PET-MAD, on structures that it relaxed and DFT didn't run on scandium zirconium nitride (Sc5Zr4N10) in C2/m, #12, (010) surface (remark: on (010), with the saddle 0.97 eV below the gas) finished: activation energy for dissociative chemisorption of H2O(g) (ML potential energies and geometries) = 0.00 eV